Calculated properties

When gaseous OsO3F2⁺ (doublet, cation of: difluorotrioxoosmium) is calculated with ωB97X-D3(BJ), the minimum O atomic spin population (Hirshfeld) is -0.07, the highest Hirshfeld atomic spin density on any O atom is 0.90, the minimum F atomic spin population (Hirshfeld) is -0.06 and the highest Hirshfeld atomic spin density on any F atom is -0.01.